Within DFT-r2SCAN, a neutral missing N atom (v_N) in trigonal Hf6N2O (space group P-31m, No. 162) (27-atom supercell, referenced to the pure elements) (remark: doubtful) is found to have a formation energy of 3.47 eV.